r²SCAN+rVV10 predicts that Cu2SiTe4 in P-42m has an occupied Te 5p band center relative to the Fermi level of -2.80 eV. r²SCAN+rVV10 predicts that Bi1 Cu2 Se3 in C2/m has an occupied Se 4p band center relative to the Fermi level of -2.93 eV. r²SCAN+rVV10 predicts that ordered La2AsTe0.5S0.5 in Imma has an occupied S 3p band center relative to the Fermi level of -4.24 eV. r²SCAN+rVV10 predicts that La3 Mg2 Sb6 in C2/m has an occupied Sb 5p band center relative to the Fermi level of -2.52 eV. r²SCAN+rVV10 gives Bi1 Sr3 Te4 in I4/mmm an occupied Te 5p band center relative to the Fermi level of -3.18 eV. r²SCAN+rVV10 predicts that Ag2 Ge1 Hg1 S2 Te2 in Fmm2 has an occupied S 3p band center relative to the Fermi level of -3.72 eV. r²SCAN+rVV10 gives Ag1 Ge1 S1 Te1 in Cm an occupied Te 5s band center relative to the Fermi level of -11.59 eV, a 5p orbital population per Te atom (occupied states) of 4.1, an occupied Te 5p band center relative to the Fermi level of -3.23 eV, a 3p orbital population per S atom (occupied states) of 4.7 and an occupied S 3p band center relative to the Fermi level of -3.26 eV. r²SCAN+rVV10 predicts that As3 La4 Te1 in Pmmm has an occupied As 4p band center relative to the Fermi level of -2.33 eV, a 5s orbital population per Te atom (occupied states) of 1.5, an occupied Te 5s band center relative to the Fermi level of -11.97 eV, a 5p orbital population per Te atom (occupied states) of 4.4 and an occupied Te 5p band center relative to the Fermi level of -3.75 eV. DFT-r2SCAN predicts that C2 U1 V1 in Pnma has an occupied C 2p band center relative to the Fermi level of -3.24 eV. DFT-r2SCAN gives C1 Gd1 Si2 W2 Y1 in Cm an occupied W 5d band center relative to the Fermi level of -2.89 eV, a 3p orbital population per Si atom (occupied states) of 3.0, an occupied Si 3p band center relative to the Fermi level of -3.41 eV, a 2p orbital population per C atom (occupied states) of 3.2 and an occupied C 2p band center relative to the Fermi level of -3.62 eV. r²SCAN+rVV10 predicts that Au1 Cu1 Se4 Tl2 in I-4 has an occupied Au 5d band center relative to the Fermi level of -3.69 eV, a 4p orbital population per Se atom (occupied states) of 4.5 and an occupied Se 4p band center relative to the Fermi level of -3.54 eV. DFT-r2SCAN gives Y6P2TeS3 in C2/m an occupied Te 5p band center relative to the Fermi level of -4.42 eV, a 3p orbital population per S atom (occupied states) of 4.7 and an occupied S 3p band center relative to the Fermi level of -5.30 eV. DFT-r2SCAN gives As2 Cu1 La1 Pd1 in I-4m2 an occupied Cu 3d band center relative to the Fermi level of -3.26 eV, a 4s orbital population per As atom (occupied states) of 1.6, an occupied As 4s band center relative to the Fermi level of -11.61 eV, a 4p orbital population per As atom (occupied states) of 3.7 and an occupied As 4p band center relative to the Fermi level of -3.93 eV. r²SCAN+rVV10 predicts that U3Bi4 in I-43d has an occupied Bi 6p band center relative to the Fermi level of -2.31 eV. r²SCAN+rVV10 gives Cu2 K2 Pu1 Te4 in C2/m an occupied Pu 5f band center relative to the Fermi level of -1.34 eV, a 5s orbital population per Te atom (occupied states) of 1.7, an occupied Te 5s band center relative to the Fermi level of -10.89 eV, a 5p orbital population per Te atom (occupied states) of 4.7 and an occupied Te 5p band center relative to the Fermi level of -2.44 eV. r²SCAN+rVV10 gives Ge1 La6 Sb2 Te3 in C2/m an occupied Ge 4p band center relative to the Fermi level of -1.38 eV, a 5s orbital population per Sb atom (occupied states) of 1.5, an occupied Sb 5s band center relative to the Fermi level of -9.20 eV, a 5p orbital population per Sb atom (occupied states) of 3.7, an occupied Sb 5p band center relative to the Fermi level of -2.33 eV and a 5s orbital population per Te atom (occupied states) of 1.6. r²SCAN+rVV10 predicts that Sb1 Se2 Y3 in Immm has an occupied Se 4p band center relative to the Fermi level of -5.15 eV. DFT-r2SCAN gives As2 Co1 Eu1 in Cmcm an occupied As 4s band center relative to the Fermi level of -11.44 eV, a 4p orbital population per As atom (occupied states) of 3.5 and an occupied As 4p band center relative to the Fermi level of -3.75 eV. r²SCAN+rVV10 gives AlSnS2 in P3m1 an occupied S 3p band center relative to the Fermi level of -2.78 eV. DFT-r2SCAN predicts that C1 Ge1 La1 Ru2 in Cmcm has an occupied Ge 4s band center relative to the Fermi level of -9.17 eV, a 4p orbital population per Ge atom (occupied states) of 2.8, an occupied Ge 4p band center relative to the Fermi level of -3.31 eV, a 2p orbital population per C atom (occupied states) of 2.9 and an occupied C 2p band center relative to the Fermi level of -4.14 eV. DFT-r2SCAN predicts that Bi1 C2 Hf4 Te1 in P-6m2 has an occupied Bi 6p band center relative to the Fermi level of -3.56 eV, a 5s orbital population per Te atom (occupied states) of 1.6, an occupied Te 5s band center relative to the Fermi level of -12.80 eV, a 5p orbital population per Te atom (occupied states) of 4.3 and an occupied Te 5p band center relative to the Fermi level of -4.46 eV. r²SCAN+rVV10 gives Ce1 K1 Pd1 Se3 in P2_1/m an occupied Pd 4d band center relative to the Fermi level of -2.69 eV, a 4p orbital population per Se atom (occupied states) of 4.5 and an occupied Se 4p band center relative to the Fermi level of -2.60 eV. r²SCAN+rVV10 gives Bi3 Sn3 Sr2 in P-62m an occupied Bi 6p band center relative to the Fermi level of -1.99 eV. DFT-r2SCAN gives Ca5Ge2As6 in Pbam an occupied As 4p band center relative to the Fermi level of -2.28 eV.